* hcp Ru(0001) / L12 Ni3Si(111) junction, from bottom to top, interface supercell of 13:4 surface cells, strain no more than 0.2%, close-packed rows 14° off those of the crystal before: RPBE (remark: the same calculation in r2SCAN missed its lab check; an idealized interface) work of adhesion between the lower Ru and the upper Ni3Si 3.23 J/m²
* the bcc Mo(001) / hcp Ru(10-10) junction, listed from the bottom up, matched at 7:6 surface cells, strained by up to 1.5%, each crystal's close-packed rows turned from the last one's by 11°: r2SCAN meta-GGA (remark: this method missed its lab check; an idealized interface; it has moments that may be an artifact; a lower structure may exist) interfacial work of adhesion, Ru overlayer on Mo 4.99 J/m²
* the coincidence interface of Al3Sc(111) with Ti(0001), matched at 1:4 surface cells, rotated by 0°, Ti strained by -1.6% and -1.6%: r2SCAN meta-GGA (remark: this method missed its lab check; an idealized interface) work of adhesion 3.39 J/m²
* C54 TiSi2(001) / 4 atomic planes of rock-salt TiN(001) / C54 TiSi2(001) junction, bottom to top, 5:12:5 surface-cell matching, strain up to 3.9%, close-packed rows rotated by 15° then 15° from one crystal to the next, a < b < c: r2SCAN meta-GGA (remark: this method missed its lab check; an idealized interface; it has moments that may be an artifact) W_adh of the upper TiSi2 on TiN 1.61 J/m²
* the coincidence interface of tetragonal MoSi2(110) with Ru(0001), matched at 7:19 surface cells, rotated by 4.2°, Ru strained by 1.6% and 1.3%: DFT (PBEsol) (remark: the same calculation in r2SCAN missed its lab check; an idealized interface) work of adhesion 4.57 J/m²
* coincidence interface of Cu(111) with N-terminated TiN(111), coincidence-site match of 4:3 surface cells, θ = 30°, TiN strain -2.4%, -2.4%: r²SCAN+rVV10 (remark: the same calculation in r2SCAN missed its lab check; an idealized interface) work of adhesion 2.73 J/m²
* coincidence interface of Rh(111) with N-terminated TiN(111), coincidence-site match of 16:13 surface cells, θ = 13.9°, TiN strain -0.4%, -0.4%: r²SCAN+rVV10 (remark: the same calculation in r2SCAN missed its lab check; an idealized interface) work of adhesion 2.85 J/m²
* Ru(0001)/TiN(111)/Ru(0001) junction with an 7-atomic-plane, N-terminated rock-salt TiN spacer between hcp Ru electrodes, stacking sequence from the bottom, 9:7:9 surface-cell match, coherency strain at most 1.6%, relative azimuthal rotation of close-packed rows between neighbours 19° then 19°: RPBE (remark: the same calculation in r2SCAN missed its lab check; an idealized interface) thermodynamic work of adhesion, upper ruthenium on TiN 1.83 J/m²
* bcc W(110) / 4 atomic planes of hcp Ti(0001) / fcc Cu(111) junction, stacking sequence from the bottom, 10:9:12 surface-cell match, coherency strain at most 2.2%, relative azimuthal rotation of close-packed rows between neighbours 0° then 29°: r2SCAN meta-GGA (remark: this method missed its lab check; an idealized interface) work of adhesion (between the lower W and the Ti) 5.02 J/m², W_ad of the Ti/upper Cu interface 3.30 J/m²
* bcc W(110) / MnP-type PtSi(010) junction, from bottom to top, interface supercell of 14:3 surface cells, strain no more than 1.8%, close-packed rows 6° off those of the crystal before: r2SCAN meta-GGA (remark: this method missed its lab check; an idealized interface; a lower structure may exist) work of adhesion between the lower W and the upper PtSi 3.74 J/m²
* hcp Ru(0001) / D023 Al3Zr(114) junction, from bottom to top, interface supercell of 28:3 surface cells, strain no more than 1.1%, close-packed rows 13° off those of the crystal before: r2SCAN meta-GGA (remark: this method missed its lab check; an idealized interface) work of adhesion between the lower Ru and the upper Al3Zr 3.85 J/m²
* fcc Cu(111)/MnP-type PdSi(010) interface, from bottom to top, interface supercell of 24:4 surface cells, strain no more than 1.4%, close-packed rows 5° off those of the crystal before: RPBE (remark: the same calculation in r2SCAN missed its lab check; an idealized interface) work of adhesion between the lower Cu and the upper PdSi 1.73 J/m²